## amorphous InGaZnO4 of low density (5.53 g/cm³), O atom (bonded to 2 In and 2 Zn; 2.70 Å from the defect) at interstitial H (charge +1; as a hydroxyl; nearest metals In at 2.6 Å, In at 2.6 Å, Ga at 2.8 Å, Zn at 3.1 Å and In at 3.1 Å)
r2SCAN results
remark: not checked against measurements; a learned potential made the glass; includes a lasting rearrangement of the glass; without the cell's charged background, about 0.2 eV higher per unit of positive charge; with the core hole its sign may differ
initial-state ΔBE(O 1s) vs. the O mean in the defect-free film: -0.33 eV
initial-state ΔBE(O 1s) vs. the same atom without the defect: -0.15 eV